Simulation summary

DD-RSH-CAM gives a missing nitrogen atom (V(N)) in ThNI (P4/nmm) (remark: further charges may be stable) a (+3/+2) charge transition level above the VBM of 1.38 eV, a (+3/+2) charge transition level below the CBM of 2.92 eV, a (+2/+1) charge transition level above the VBM of 2.25 eV and a (+2/+1) charge transition level below the CBM of 2.05 eV.
DFT-r2SCAN gives the Ga₄Au₂YCa (100) surface (Amm2) (half a plane of CaAu termination above Ga) an outward displacement of the outermost Ca atoms relative to the slab centre of -0.16 angstrom and an outward displacement of the outermost Au atoms relative to the slab centre of -0.51 angstrom.
DFT-r2SCAN gives the MnZrSi (100) surface (Pnma) (Zr termination above Mn) a magnetic moment within the atomic spheres of the uppermost Mn atoms of 3.70 μ_B.
DFT-r2SCAN gives the Ni (10-10) surface (P6₃/mmc) (Ni termination above 2 Ni) an outward displacement of the outermost Ni atoms relative to the slab centre of -0.14 angstrom.